Calculations on HgZnSe2 (P3m1) (uniaxial strain ∥ [1-100]: +2.4%) with optB88-vdW yield a strain energy per atom of 1.873 meV atom⁻¹ and a stress along the uniaxial loading direction (positive for tension) of 1.002 GPa.